orthorhombic Cd3S2Se [Immm] by HSE06 (remark: doubtful: it includes the strain energy of another functional's geometry) -> ΔEf -0.60 eV atom⁻¹
monoclinic K2LiNaS2 [C2] by PBEsol -> ΔEf -0.99 eV atom⁻¹
hexagonal CuCdBa [P-6m2] by r2SCAN+D3(BJ)-ATM -> ΔEf -0.11 eV atom⁻¹
Ta3Mo3Pt2 [R32] by LDA -> ΔEf -0.33 eV atom⁻¹
tetragonal CuLiPd6Pt4 [I4/mmm] by r2SCAN+SOC -> ΔEf -0.11 eV atom⁻¹
orthorhombic Cu2Ba3O5 [Immm] by PBEsol -> ΔEf -1.89 eV atom⁻¹
ZrAgIn2 [P4/mmm] by r2SCAN -> ΔEf -0.32 eV atom⁻¹
trigonal Ga2VNb3C2 [P3m1] by SevenNet-0 (machine-learned potential) -> ΔEf -0.54 eV atom⁻¹